LaPt$_3$B (P6/mmm) ((0001)-plane biaxial strain: +0.8%) was studied in MACE-MPA-0 (machine-learned potential), where its energy relative to the unstrained cell equals 1.880 meV/atom and its mean in-plane stress, positive in tension equals 2.136 GPa.
BeZnS$_2$ (P3m1) ((0001)-plane biaxial strain: +1.5%) was studied in PBE, where its volume equals 17.7 Å³/atom.
Ti3SnO8 (C2/m) was studied in PET-OMat-S (machine-learned potential), where its volume equals 11.2 Å³/atom.
In$_3$Ga$_2$Sb$_5$ (Cm) (+2.4% strain along [100], no Poisson relaxation) was studied in PET-MAD-S 1.6+D3(BJ) (machine-learned potential), where its energy relative to the unstrained cell equals 4.837 meV/atom and its uniaxial stress, positive in tension equals 2.001 GPa.
Within PBEsol, CoNiO$_2$ (R$\bar{3}$m) ([0001] axis strained uniaxially by -0.75%) is found to have a lattice constant a of 2.855 Å, a lattice constant c of 14.94 Å, a density of 7.068 g/cm³, a mean distance to the nearest neighbour of 2.058 Å, a shortest distance from Ni to its first shell of neighbours of 2.050 Å and a longest distance from Ni to its first shell of neighbours of 2.050 Å.
Within LDA, Pb$_2$AlNbO$_6$ (Pmm2) ((001)-plane biaxial strain: +1.5%) is found to have a hole mass (harmonic mean over directions) of 0.468 m_e and a mean in-plane stress, positive in tension of 4.979 GPa.
Cu$_2$WS$_2$Se$_2$ (Fmm2) (at 2 GPa) was studied in r2SCAN+rVV10, where its calculated smallest direct gap equals 1.394 eV.
HfNb$_3$Si$_2$C$_6$ (P3m1) was studied in PBE, where its volume equals 13.3 Å³/atom.
Within PBEsol, Zr$_2$FePt$_3$ (R$\bar{3}$m) (strained +3.6% in shear between [0001] and [1$\bar{1}$00]) is found to have a density of states within about 0.2 eV of the Fermi level of 1.005 states/eV per atom, a spin polarisation near the Fermi level of -39.81 %, a largest spin moment on one atom of 2.316 μB, an energy relative to the unstrained cell of 4.694 meV/atom and a shear stress of 2.713 GPa.
Within PET-OMat-S (machine-learned potential), TaNbN$_2$ (Imm2) (Imm2 atomic arrangement with 75% mixed pairs) is found to have a volume of 11.0 Å³/atom.
Within PBE, Na$_2$SrSnO$_4$ (P$\bar{6}$m2) ([0001] axis strained uniaxially by -1.6%) is found to have a mean transverse strain of 0.290 %.
FePtNi$_3$ (I4mm) ((001)-plane biaxial strain: -1%) was studied in PET-OMat-S (machine-learned potential), where its volume equals 12.0 Å³/atom.